When V_O–2H complex near the interface of a-La₂O₃ on a-SiO₂ (0.5 Å deep in a-La₂O₃, measured from interface 1) is calculated with r2SCAN (remark: one site in one model; its depth differs with its charge; not checked against measurements), the binding energy of 2 H atoms relative to separate interstitials 3.5 Å into amorphous SiO₂ (positive if bound), Fermi level at the amorphous La₂O₃ conduction-band edge is 0.19 eV.